Calculated properties

* Ag3Ba5 (P63/mcm, #193), lanthanum dopant on a barium site (14-fold site), 1-in-20 replacement: PET-OMAD-S (machine-learned potential) substitutional energy 0.09 eV
* SnCd2Zn4O8 (I4/mmm, #139): DFT (PBEsol) (remark: doubtful: the cell and its end members may not have kept one structure) mixing enthalpy with respect to Fm-3m Cd6SnO8 and Fm-3m Zn6SnO8 72.85 meV/atom
* Y4Ir2Pd (R-3m): PET-MAD-S 1.6 (machine-learned potential) compression modulus 82 GPa
* CuBaSi(11-20) surface (P-6m2, #187), 12.3-Å-thick slab: AM05 work function Φ 2.33 eV
* GeSi13C2 (Cm), neutral Si vacancy (site 8 of 10), 32-atom cell: hybrid DFT (HSE06) electronic density of states near the Fermi level (within about 0.4 eV) 0.102 states/eV per atom
* Rb2FrBr3(10-10) surface (P-3m1, #164), 12.8-Å-thick slab: DFT (r2SCAN) ionization potential (IP) 4.99 eV
* HgCd4S4Se (P1, #1), antimony dopant on a sulfur site (site 4 of 4), 1-in-16 replacement: r2SCAN+D3(BJ)-ATM (remark: doubtful: the moment doesn't fit the electron count, so bands are partly filled on this k-mesh) total magnetic moment per cell 0.673 μ_B, maximum spin magnetic moment on a single atom 0.161 μ_B
* AgPd3Se6 (R3, #146), tellurium dopant on a selenium site (site 1 of 2), 1-in-24 replacement: N12 (remark: doubtful) electronic density of states near the Fermi level (within about 0.4 eV) 0.497 states/eV per atom
* Mo2WTa2S10 (Cm, #8), two-dimensional crystal, 2 layers thick: rVV10 cleavage energy 0.51 J/m2
* VGdO4 (I41/amd, #141), phosphorus dopant on an oxygen site, 1-in-24 replacement: DFT (PBEsol) theoretical largest energy gap near the Fermi level 0.853 eV, theoretical energy of the lowest unoccupied state relative to the highest occupied state 0.310 eV
* Nb3Ti3Ge2Si (P31m, #157), neutral niobium antisite on the titanium site, periodic cell with 27 atoms: DFT (PBEsol) electronic density of states near the Fermi level (within about 0.4 eV) 0.811 states/eV per atom
* NbVO4(001) surface (I41/a, #88), 7.6-Å-thick slab: DFT (PBEsol) magnetic moment 0.33 μB per atom